Simulation summary

La<sub>3</sub>IO<sub>8</sub> (Cmcm, no. 63) by r2SCAN + SOC → bandgap (r2SCAN, SOC included) 3.20 eV
HfBaGeO<sub>5</sub> (C2/c, no. 15) by r2SCAN + SOC → bandgap (r2SCAN, SOC included) 4.22 eV
LuF<sub>3</sub> (P-3m1, no. 164) by r2SCAN + SOC → bandgap (r2SCAN, SOC included) 6.84 eV
CuAg<sub>2</sub>PS<sub>4</sub> (I-4, no. 82) by r2SCAN + SOC → bandgap (r2SCAN, SOC included) 1.48 eV